1. diamond-cubic germanium, Li–Sn defect pair (Li_i–Sn_Ge), expt. lattice, q = +1, C2v: GGA-PBEsol average Li–Ge bond length (4 bonds of the defect Li, 64-site supercell, single k-point) 2.551 Å